First-principles data

harmonic transition-state theory on RPBE//rev-vdW-DF2 run on cleavage of hydrogen from surface-bound CHNH, with CNH and H both staying adsorbed, on Mo5Si3(110) terminated by silicon (remark: the barrier may be too low, as DFT didn't follow the whole path; a much lower path may exist) finished: log10 of the forward rate constant in s⁻¹ (200 °C) = 5.1, log10 of the forward rate constant in s⁻¹ (300 °C) = 6.8, log10 of the forward rate constant in s⁻¹ (400 °C) = 8.0, log10 of the backward rate constant in s⁻¹ (300 °C, per site at unit coverages) = 7.2